Calculated properties

Crystal & Symmetry & Case & Method & Remark & Result \\
\hline
amorphous HfO2 with 6.7 OH per nm² & - & Ta atom (in Cl4Ta; bonded to 4 Cl, and to 2 O of the surface) of the adsorbed product of the step O-H* + TaCl5 → O-TaCl4* + HCl, coverage 0.84 per nm² & r²SCAN+rVV10 & one small patch, and a learned potential made the glass; the product may have lower forms & shortest bond length Ta-Cl 2.29 Å; longest bond length Ta-Cl 2.50 Å; shortest bond length Ta-O (to the surface) 1.81 Å; longest bond length Ta-O (to the surface) 2.10 Å; height above the adsorbate-free surface's top heavy atom 0.3 Å \\
a free-standing (001) film of 6 cation layers cut from α-PbO2-type (Pbcn) GeO2 & - & indexed on a 4.3 × 5.3 × 4.8 Å cell, 2×1 cell, with 5 H2O taken up on each face per 46 Å² cell & one-shot HSE06 on r²SCAN+rVV10 orbitals and geometries & the same calculation in r2SCAN+rVV10 missed its lab check & surface energy (mean of both faces, relative to the crystal and free H2O at 0 K) -0.50 J/m²; energy change from the bare film (per H2O taken up, negative if favorable) -0.980 eV \\
HfF4(100) with an extra HfF4 formula unit & - & ligand transfer F* + SiHCl(CH3)2 → Cl* + SiHF(CH3)2, which hands Cl to the added Hf atom (originally bonded to 6 F), 1.52 nm² cell & rev-vdW-DF2//r²SCAN+rVV10 & r2SCAN+rVV10 missed its lab check on barriers; a more strongly bound state lies off this path & overall barrier (largest rise from any state to a later one, desorption included) 0.73 eV \\
BaTiO3–BaSnO3 perovskite superlattice with (111) orientation & - & 3 and 1 cation planes in turn, stress-free, space group C2 & PBEsol & not checked against measurements & lowest zone-center optical phonon (40-atom cell, no LO-TO splitting) 44 cm-1; highest zone-center optical phonon (40-atom cell, no LO-TO splitting) 757 cm-1 \\
pristine (0001) facet of β-phase Si3N4 & - & surface Si atom (bonded to 3 N, and to Si of the adsorbate; 0.2 Å below the adsorbate-free surface's top heavy atom) beside reacted Si2H6 (split into SiH2 (on N and Si), H (on Si) and SiH3 (on N and Si)), coverage 0.67 per nm² & HSE06 ΔSCF on r²SCAN+rVV10 geometries & its lab check passed, but had no case like this; the surface is metastable, as it has a lower form; other products may be lower & core-level Si 2p3/2 binding energy (from the vacuum level of the adsorbate-free surface, calibrated to one measured line) 107.13 eV; core-level Si 2p3/2 binding-energy shift (relative to the substrate's own line) 0.32 eV \\
neutral Zr–O bond hydrolysis in Zr(OH)3–OZr(OH)3 (ZrO2 cluster model) in water & - & no further explicit waters, etchant at 1 mol/L, hydrolysis & ωB97M-V/SMD//B3LYP-D4 & this method missed its lab check; the metal has fewer neighbors than in many solids, so may react far more easily than its film; the metal may hold too few waters; ωB97M-V's barriers on metals are below measured ones; forms with a further bridge, which can be much lower, were left out & gas-phase electronic part of the Gibbs energy barrier at 25 °C 31.9 kJ/mol; continuum solvation part of the Gibbs energy barrier at 25 °C 20.8 kJ/mol; zero-point part of the Gibbs energy barrier at 25 °C -2.3 kJ/mol; thermal enthalpy part of the Gibbs energy barrier at 25 °C -3.7 kJ/mol; entropic (-TΔS) part of the Gibbs energy barrier at 25 °C 7.7 kJ/mol \\
the aqueous equilibrium [TaO(OH)4(H2O)]⁻ + C6H6O ⇌ [Ta(C6H5O)(OH)5]⁻ + H2O & - & ligand, in any protonation state: phenolate & ωB97M-V/SMD//B3LYP-D4 with 12 explicit outer waters & not checked against measurements, and ωB97M-V/SMD's mean absolute error on binding constants is 2.5 log units & log10 of the equilibrium constant at 25 °C 3.3; standard Gibbs energy of reaction at 25 °C -18.7 kJ/mol \\
hexagonal B2 Nb1 & P6/mmm, #191 & vanadium diffusion via vacancies, on Nb's site, paired with a vacancy of Nb & RPBE on r²SCAN geometries & - & magnetic moment of V (in the lowest state) 0.41 μB \\
amorphous In-Ga-O with In:Ga = 2:1 & - & O atom (bonded to 2 In and 1 Ga; 3.06 Å from the defect) at interstitial H (charge +1; as a hydroxyl; nearest metals Ga at 2.5 Å, In at 2.7 Å, In at 2.8 Å, Ga at 3.1 Å and In at 3.1 Å) & LAK on r²SCAN geometries & such values missed their lab check; a learned potential made the glass; includes a lasting rearrangement of the glass & quadrupole coupling C_Q of ¹⁷O 4.28 MHz \\
O vacancy in the interfacial region of orthorhombic HfO2(100) on amorphous SiO2 & - & 3.0 Å into the orthorhombic HfO2 from interface 1, total charge 0, reaction: among the atoms of the O vacancy + H2, a step that breaks Hf-H and forms Hf-H and Hf-H & r²SCAN+rVV10 & one path at one site in one model; not checked against measurements & energy of the final state relative to the neutral site alone and H2 in the gas -1.25 eV \\
single Cl-for-O substitution in an amorphous oxide with cation composition In:Ga:Zn = 3:2:1 & - & - & HSE06 & a learned potential made the glass; not checked against measurements & standard deviation over sites of the reaction energy of filling the O vacancy (from ½Cl2, charge +2 when empty and +1 when filled, Fermi level at the conduction band minimum) 0.53 eV \\
hydrogen ingress at the (100) face of copper & - & the most weakly bound atom of an adsorbed layer of 15.4 H atoms/nm² (9 per cell), with the others left on the surface, from its most stable site up to 2.15 Å deep to that 2.15 to 4.3 Å deep, no tunneling & r²SCAN+rVV10 + harmonic transition-state theory on rescaled rev-vdW-DF2 geometries and vibrations & not checked against measurements; a host atom moved far off its site; metastable, as a structure with another adatom moved lies lower; the saddle leads to a state with another adatom moved & log10 of the rate constant in s⁻¹ (200 °C) 6.0; log10 of the rate constant in s⁻¹ (300 °C) 7.2; log10 of the rate constant in s⁻¹ (400 °C) 8.0 \\
glassy Ga2O3 & - & Ga atom (with a share of the trapped electrons; neighbours O at 1.89, 1.90 and 1.90 Å; nearest metal Ga at 2.45 Å; 1.54 Å from the defect) at an O vacancy holding one H (charge -1; as H on metal; the missing O was bonded to 3 Ga; nearest metals Ga at 1.5 Å, Ga at 1.7 Å, Ga at 2.0 Å, Ga at 3.1 Å and Ga at 3.3 Å) & r2SCAN & not checked against measurements; a learned potential made the glass; metals trap two of the electrons; without the cell's charged background, about 0.2 eV higher per unit of positive charge; with the core hole its sign may differ & initial-state Ga 1s binding-energy shift (relative to its element's mean in the defect-free film) -0.38 eV; initial-state Ga 1s binding-energy shift (relative to the same atom without the defect) -0.07 eV \\
elementary step BH2Cl* + * → BHCl* + H* on Mo(111) & - & - & harmonic transition-state theory on r²SCAN+rVV10//rev-vdW-DF2 & the same calculation in rev-vdW-DF2 missed its lab check on barriers; the barrier may be far too high, as the path may not begin at the reactant's lowest pose; a reactant or product has no intact minimum & log10 of the forward rate constant in s⁻¹ (200 °C) 10.3 \\
the gas-phase protolysis Al(CH3)2Cl + (CH3)3CNH2 → Al((CH3)3CNH)(CH3)2 + HCl & - & - & ωB97X-D3(BJ) & - & reaction entropy at 298 K and 1 bar -35.9 J/(mol K); zero-point contribution to the reaction enthalpy -11.1 kJ/mol \\
cubic B1 N1 & F-43m, #216 & boron on the nitrogen site at the undissociated screw dislocation, Burgers vector 1/2⟨110⟩, line along ⟨110⟩, lowest core structure found, one defect per 10.2 Å of line & HSE06 on r²SCAN geometries & not checked against measurements & most stable charge state (at the core, Fermi level at mid-gap) 0.00 e; most stable charge state (in the bulk, Fermi level at mid-gap) -1 e; transition level above the bulk valence band (+1/0, at the core) 2.14 eV; transition level above the bulk valence band (0/-2, at the core) 4.04 eV; transition level above the bulk valence band (+2/+1, in the bulk) 0.30 eV; transition level above the bulk valence band (+1/0, in the bulk) 1.34 eV \\
cubic N1 Ti1 & Fm-3m, #225 & atomic Cu_ads on the (100) face, unreconstructed, with the step along [010], on the vicinal (501) surface with terraces 10.5 Å wide, one Cu per 8.4 Å of step, with Cu in the terrace's middle, bonded to 1 Ti of the terrace & PBEsol & - & height above the unrelaxed terrace 2.44 Å; shortest Cu-Ti distance 2.44 Å \\
Ge(100)-(2×1) with every dimer capped by one OH and one H, the OH groups aligned on one side of the row & - & surface Ge atom (bonded to H and 2 Ge, and to F of the adsorbate; 1.5 Å below the adsorbate-free surface's top heavy atom) beside reacted XeF2 (split into Xe (with no bond to the surface) and 2 × F (on Ge)), coverage 0.78 per nm² & r²SCAN+rVV10 & other products may be lower & bond length Ge-H 1.52 Å; shortest bond length Ge-Ge 2.44 Å; longest bond length Ge-Ge 2.45 Å; bond length Ge-F (to the adsorbate) 1.82 Å \\
H-terminated AlN(000-1) & - & reaction GaCl(g) → GaCl* (adsorption of a growth species), H on three top atoms in four, 1.00 nm² cell & r²SCAN+rVV10 & not checked against measurements & adsorption energy (negative if bound) -1.49 eV \\
reaction Ni(cyclo[CCHCHCHCH])(CH2CHCH2)* → Ni(CH2CHCH2)* + cyclo[CCHCHCHCH]* on Ni/Si-terminated NiSi(010) (axes b < a < c) & - & - & rev-vdW-DF2 & this method missed its lab check; an adsorbate's ring lies on the surface, and has nearly left its metal & activation barrier from the adsorbed reactant 0.36 eV \\
a-SiO2 (1.4 free OH nm⁻²) & - & etch step (*O)2SiF2 + HF(g) + NH3(g) → (*O)SiF3 + *OH + NH3(g) (HF breaking the Si-O back bond, with NH3 as the proton's relay; once the site has reacted with 1 HF), at the Si that starts bonded to F at 1.58, F at 1.58, O at 1.59 and O at 1.60 Å, whose 1.60 Å bond breaks, 1.45 nm² cell & r²SCAN+rVV10 & one patch of a glass that a learned potential made; one site of one small amorphous model; the surface is metastable, as it has a lower form & change in the cell's outward dipole (after the step, with any gaseous product gone, from the surface before the step) 0.08 e Å \\
free-standing (210)-cut slab of Pbca TiO2 (brookite) containing 4 layers of metal atoms & - & indexed on a 9.2 × 5.4 × 5.1 Å cell, with 4 HF taken up on each face per 73 Å² cell & r²SCAN+rVV10 & not checked against measurements & surface stress along the cell's 5.12 Å edge (positive if tensile) 0.05 N/m; surface stress perpendicular to the cell's 5.12 Å edge (positive if tensile) 0.07 N/m; magnitude of the shear surface stress along the cell's 5.12 Å edge 0.00 N/m \\
amorphous In-Ga-O with In:Ga = 1:1 & - & O atom (bonded to 1 In and 2 Ga; 3.46 Å from the defect) at an O vacancy with one H 2.5 Å away (charge -1; as H on metal; the missing O was bonded to 3 In; the metals nearest to the vacant site are In at 1.6 Å, In at 1.9 Å, In at 2.2 Å, Ga at 3.2 Å and In at 3.5 Å) & HSE06 on r²SCAN geometries & such values missed their lab check; a learned potential made the glass; metals trap two of the electrons, and in HSE06 such forms are almost never as stable as charge +1 & quadrupole coupling C_Q of ¹⁷O 6.69 MHz \\
thermal ALD cycle RuH2(PF3)4/purge/O2/purge/CH3OH/purge for Ru growth on Ru(0001) & - & doses: 10 Pa for 2 s then 100 Pa for 10 s then 100 Pa for 10 s, with 5 s purges & a mean-field microkinetic model on r²SCAN+rVV10//rev-vdW-DF2 (worse than guessing on published processes) & this model missed its lab check; unlimited, CVD-like growth from an endless supply of gas, with solid C favoured; not yet steady & net Ru growth per cycle (200 °C) 0.62 atoms/nm² \\
Al(CH3)2Cl adsorbed on Al/Rh-terminated RhAl(110) precovered with 11.9 F per nm² & - & 1.01 nm² cell & rev-vdW-DF2 & the surface itself rearranges; the layer rearranges into a higher form than its reference, and a lower one may exist; an adsorbed state may be short-lived; it may split as it lands; the layer has a lower arrangement that the search missed; may include a further rebuilding of the surface & shortest bond from adsorbate Al to surface Rh 3.07 Å; shortest bond from adsorbate Al to surface Al 3.14 Å; shortest bond from adsorbate C to surface Rh 2.26 Å; shortest bond from adsorbate Cl to surface Rh 2.43 Å; longest Al-C bond length within the adsorbate 2.28 Å; Al-Cl bond length within the adsorbate 2.32 Å \\
CH2OH adsorbed on Ir(111) with a precoverage of 7.8 CO nm⁻² & - & 1.03 nm² cell & r²SCAN+rVV10//rev-vdW-DF2 & the same calculation in rev-vdW-DF2 missed its lab check on clean surfaces; the layer rearranges into a higher form than its reference, and a lower one may exist & formation energy (against CH4(g), H2O(g) and H2(g)) 1.04 eV; change in adsorption energy from the clean surface (positive if weaker) 0.36 eV \\
bixbyite In2O3 & - & Mg_{In}-Mo_{In} pair, charge +1, spin 1/2, on the In site with 6 O at a mean 2.18 Å and the In site with 6 O at a mean 2.19 Å, about C1 symmetry, nucleus: In with 6 O at 2.10 to 2.39 Å, 3.39 Å from the atom with the most spin & r²SCAN on HSE06 geometries & - & quadrupole coupling eQVzz/h of ¹¹⁵In -97.3 MHz; net spin on the atom (in its Voronoi cell) 0.003 electrons \\
amorphous Si2N2O with NH2, OH and NH surface densities of 1.7, 3.4 and 3.4 nm⁻², respectively & - & etch step (*NH)2(*O)Si(OH) + HF(g) + HF(g) → (*NH)(*O)SiF(OH) + *NH2 + HF(g) (HF breaking the Si-N back bond, with a second HF as the proton's relay), at the Si that starts bonded to O at 1.62, O at 1.66, N at 1.70 and N at 1.73 Å, whose 1.73 Å bond breaks, 1.18 nm² cell & rev-vdW-DF2//r²SCAN+rVV10 & not checked against measurements; one patch of a glass that a learned potential made; one site of one small amorphous model; the surface is metastable, as it has a lower form & co-adsorption energy of both molecules before reaction (negative if bound) -1.68 eV \\
boron-assisted abstraction RhCl(PF3)2* + B* → Rh(PF3)2* + BCl* on Rh(211) precovered with 11.2 B per nm² & - & 1.78 nm² cell & harmonic transition-state theory on RPBE//rev-vdW-DF2 & the surface itself rearranges; a bond is so stretched that an adsorbate may be little more than its pieces; it may split as it lands; may be too fast, as any rise to the separated fragments isn't counted & log10 of the forward rate constant in s⁻¹ (200 °C, per site at unit coverages) 7.4; log10 of the forward rate constant in s⁻¹ (300 °C, per site at unit coverages) 8.4; log10 of the forward rate constant in s⁻¹ (400 °C, per site at unit coverages) 9.1 \\
wurtzite GaN & P63mc, #186 & Ca_{Ga}-Cd_{Ga} pair, charge -1, spin 1/2, about Cs symmetry, nucleus: Ca with 4 N at 2.21 to 2.25 Å, part of the defect, 2.24 Å from the atom with the most spin & HSE06 & the isotropic part lacks core polarization & isotropic ⁴³Ca hyperfine coupling a -13.8 MHz; axial ⁴³Ca hyperfine coupling b (A∥ = a + 2b) -5.59 MHz \\
cubic Au & Fm-3m, #225 & mode I cleavage on (110), cut between atomic planes 1.46 Å apart & PBEsol on rescaled r²SCAN geometries & not checked against measurements & relaxed work of separation (both faces together, in the 1×1 cell) 2.47 J/m²; rigid work of separation (both faces together, unrelaxed) 2.61 J/m²; peak traction (in rigid separation, estimated at r2SCAN's peak opening) 16.4 GPa \\
adsorbate-free Ta (110) facet & - & C atom (bonded to H and 2 C, and to Ta of the surface) of intact adsorbed pyridine, coverage 0.81 per nm² & RPBE ΔSCF on r²SCAN+rVV10 geometries & not checked against measurements & core-level C 1s binding-energy shift (relative to C bonded to H and 2 C in gaseous pyridine, 1.39 and 1.39 Å from its heavy neighbours, after adding the adsorbate-free surface's work function) -1.44 eV \\